Task: estimate the MACE-MPA-0 (machine-learned potential) result for a neutral Hf vacancy defect in Ni$_{2}$RhHf in P4/mmm (32-site supercell, all Δμ = 0 relative to the elemental phases).
Answer: defect formation energy 4.72 eV

Task: estimate the rev-vdW-DF2 result for a neutral Zr-on-Sb antisite in Zr$_{6}$GeSb$_{2}$ in P31m (27-site supercell, all Δμ = 0 relative to the elemental phases) (remark: doubtful: it includes the strain energy of another functional's geometry).
Answer: defect formation energy 3.52 eV

Q: What does r²SCAN give for a neutral As interstitial in Y$_{3}$LaAs$_{4}$ in Cmmm (48-site supercell, all Δμ = 0 relative to the elemental phases)?
A: The defect formation energy is 2.81 eV.

Q: What does PET-OMAD-S (machine-learned potential) give for a neutral S interstitial in SnHgS in P-1 (36-site supercell, all Δμ = 0 relative to the elemental phases)?
A: The defect formation energy is 0.08 eV.

Task: estimate the vdW-DF-C09 result for a neutral Ag-on-La antisite in AgLaCaSe$_{3}$ in Cmcm (36-site supercell, all Δμ = 0 relative to the elemental phases) (remark: doubtful: it includes the strain energy of another functional's geometry).
Answer: defect formation energy 6.74 eV

Q: What does PET-OMat-S (machine-learned potential) give for a neutral Rh vacancy defect (site 1 of 4) in Rh$_{9}$Fe$_{2}$Mn in P4/mmm (48-site supercell, all Δμ = 0 relative to the elemental phases) (remark: not the ground state)?
A: The defect formation energy is 1.90 eV.

Q: What does mBEEF give for a neutral Mg-on-Ga antisite in SnGa$_{2}$MgO$_{6}$ in P-3m1 (40-site supercell, all Δμ = 0 relative to the elemental phases) (remark: doubtful: it includes the strain energy of another functional's geometry)?
A: The defect formation energy is 0.15 eV.

Q: What does PET-OMat-S+D3(BJ) (machine-learned potential) give for a neutral Se-on-S antisite (site 2 of 2) in Mo$_{4}$S$_{2}$Se$_{5}$Te in Pm (24-site supercell, all Δμ = 0 relative to the elemental phases)?
A: The defect formation energy is 0.46 eV.

Q: What does GGA-PBEsol give for a neutral Li interstitial defect in BiCd$_{2}$AsO$_{6}$ in Cmc2$_{1}$ (40-site supercell, all Δμ = 0 relative to the elemental phases)?
A: The defect formation energy is -0.65 eV.

Q: What does optB86b-vdW give for a neutral As vacancy defect (site 3 of 4) in Al$_{3}$PAs$_{2}$ in Pm (48-site supercell, all Δμ = 0 relative to the elemental phases) (remark: doubtful: it includes the strain energy of another functional's geometry)?
A: The defect formation energy is 3.89 eV.

Q: What does rev-vdW-DF2 give for a neutral Nb vacancy defect in WNbTiN$_{3}$ in P-6 (36-site supercell, all Δμ = 0 relative to the elemental phases) (remark: doubtful: it includes the strain energy of another functional's geometry)?
A: The defect formation energy is 3.42 eV.

Q: What does r2SCAN+D3(BJ) give for a neutral As vacancy defect (site 2 of 3) in In$_{4}$PAs$_{3}$ in Pmn2$_{1}$ (32-site supercell, all Δμ = 0 relative to the elemental phases) (remark: doubtful: it includes the strain energy of another functional's geometry)?
A: The defect formation energy is 2.76 eV.

Task: estimate the r2SCAN+rVV10 result for a neutral In interstitial in AlIn$_{7}$Sb$_{8}$ in Amm2 (32-site supercell, all Δμ = 0 relative to the elemental phases) (remark: doubtful).
Answer: defect formation energy 1.95 eV

Task: estimate the r2SCAN+rVV10 result for a neutral Mo vacancy defect (next to 3 Se and 3 Te) in MoTaSe$_{2}$Te$_{2}$ in P3m1 (36-site supercell, all Δμ = 0 relative to the elemental phases) (remark: doubtful: it includes the strain energy of another functional's geometry).
Answer: defect formation energy 3.82 eV

Task: estimate the r²SCAN result for a neutral Pd vacancy (site 2 of 3) in Pd2O3 in Cmmm (30-atom cell, Pd-rich).
Answer: defect formation energy 3.67 eV

Task: estimate the SevenNet-0 (machine-learned potential) result for a neutral In vacancy defect in In$_{3}$Zr$_{5}$ in P6$_{3}$/mcm (32-atom supercell, In-rich conditions).
Answer: defect formation energy 2.09 eV

Q: What does GGA-PBEsol give for a neutral Hf vacancy defect (next to 3 S and 3 Se) in a sheet of Hf$_{2}$S$_{3}$Se (36-site supercell, all Δμ = 0 relative to the elemental phases)?
A: The defect formation energy is 7.52 eV.

Q: What does r2SCAN+SOC give for a neutral Al interstitial in Al$_{3}$ZnBa in I4mm (45-site supercell, all Δμ = 0 relative to the elemental phases)?
A: The defect formation energy is 1.43 eV.

Q: What does HSE06 give for a neutral Ti vacancy (site 1 of 2) in Hf3ZrTi2N6 in P1 (36-atom cell, from the pure elements) (remark: doubtful: it includes the strain energy of another functional's geometry)?
A: The defect formation energy is 2.20 eV.

Q: What does GGA-PBEsol give for a neutral B vacancy defect in ZrYB$_{4}$ in P6/mmm (24-site supercell, all Δμ = 0 relative to the elemental phases)?
A: The defect formation energy is 3.48 eV.

Task: estimate the PET-OMAD-S (machine-learned potential) result for a neutral Zn interstitial in ZnInGaSe3Te in P1 (35-atom cell, from the pure elements).
Answer: defect formation energy 0.41 eV

Task: estimate the HSE06 result for a neutral B interstitial defect in Ga$_{2}$Ni$_{2}$Ba in Cmcm (30-site supercell, all Δμ = 0 relative to the elemental phases) (remark: doubtful: it includes the strain energy of another functional's geometry).
Answer: defect formation energy 0.37 eV

Q: What does r²SCAN give for a neutral P-on-As antisite in InBPAs in Pmm2 (32-site supercell, all Δμ = 0 relative to the elemental phases)?
A: The defect formation energy is -0.25 eV.

Q: What does GGA-PBEsol give for a neutral Se interstitial in Zn$_{5}$Hg$_{3}$S$_{5}$Se$_{3}$ in P3m1 (48-site supercell, all Δμ = 0 relative to the elemental phases)?
A: The defect formation energy is 1.13 eV.